Bi4S5Se [C2/m], (010) surface, 6.1 Å film | MS1 | ionization potential 5.4 eV
AgBSe$_{2}$, free-standing 2D crystal | GGA-PBEsol | ionization potential 5.5 eV
Se$_{8}$SnTi$_{2}$Zr, V$_{Ti}$[0] in a sheet, 24-atom cell | mTASK | ionization potential 6.0 eV
(100) Hg$_{3}$Se$_{4}$Sn surface [I$\bar{4}$2m], 15.7 Å film | r²SCAN | ionization potential 4.8 eV
Ga2BP3 [P3m1], (11-20) surface, 7.3 Å film | HISS | ionization potential 6.1 eV
(010) SeTeZn$_{2}$ surface [Cm], 8.3 Å film | DFT-LDA | ionization potential 5.5 eV
LaBiO2Se [P21/m], (010) surface, 4.1 Å film | r²SCAN | ionization potential 4.8 eV
(100) CoNaNi$_{2}$O$_{6}$ surface [C2/m], 9.3 Å film | r2SCAN+rVV10 | ionization potential 6.8 eV
Cs$_{3}$I$_{5}$Rb$_{2}$, thin (100)-oriented layer, about 8 Å thick ({211} on the underlying cubic axes), with Tl for the outermost Cs | r²SCAN | ionization potential 5.6 eV
(001) BeCsF$_{3}$ surface [P2$_{1}$2$_{1}$2$_{1}$], 19.4 Å film | TASK | ionization potential 7.5 eV
(101) tetragonal lanthanum orthoniobate surface, 14.6 Å film | GGA-PBEsol | ionization potential 5.3 eV
MnGa2O4 [C2/m], (110) surface, 8.6 Å film | N12 (remark: not the ground state) | ionization potential 4.2 eV
(100) AlAs$_{4}$In$_{4}$P surface [I$\bar{4}$m2], 4.2 Å film | HSE | ionization potential 5.6 eV
MgPb2S2Se [P3m1], (11-20) surface, 6.1 Å film | WC | ionization potential 4.7 eV
(110) Br$_{3}$CaIn surface [Cmcm], 8.0 Å film | optB86b-vdW | ionization potential 6.1 eV
Hf$_{2}$S$_{6}$Ti, V$_{S}$[0] in a sheet, 36-atom cell | r²SCAN | ionization potential 5.5 eV
InGaTe3 [C2], (100) surface, 12.8 Å film | HISS+SOC | ionization potential 5.3 eV
Ga₃SSeTe, 2D form | HSE (remark: doubtful) | ionization potential 5.7 eV
InGa4AlSb6 [Cm], (010) surface, 6.5 Å film | HISS+SOC | ionization potential 5.5 eV
Na2Tl3Br5, (100) film, about 13 Å thick (on the ordered crystal's own axes), with Cs for the outermost Tl | HSE12+SOC | ionization potential 5.3 eV
Se$_{2}$Te, free-standing 2D crystal | DFT-LDA | ionization potential 5.8 eV
(010) Cs$_{2}$H$_{5}$N surface [Cm], 10.9 Å film | BLYP+D3(BJ) | ionization potential 2.6 eV
(001) Ca$_{2}$F$_{8}$Rh surface [C2/m], 8.5 Å film | r2SCAN+D3(BJ) | ionization potential 6.4 eV
GaSF [P3m1], sheet, 1 layer | r²SCAN (remark: doubtful) | ionization potential 7.4 eV